First-principles data

Formula, System, Functional, Remark, ICOHP_avg(Cl–Mg) for introduced Cl bound to 2 Mg (the highest of them more than 0.6 Å above that Cl) [eV], Mean chlorine–magnesium bond order from ICOBI for added chlorine that is 2-fold coordinated by magnesium and sits over 0.6 Å below at least one of those atoms
"initially bare MgO(100), after adsorbing 11.4 HCl per nm²", 1.41 nm² cell, r2SCAN+rVV10, "a rebuilt layer, which a real surface needn't reach; from a provisional projection", -1.30, 0.16